Simulation summary

Formula & Space group & System & Method & Energy relative to the Cm ordering with 56% unlike pairs [meV per atom] \\
\hline
Sn$_2$SiSe$_3$S & Cm & 33% unlike-species pairs, Cm ordering & GGA-PBEsol & -6.230 \\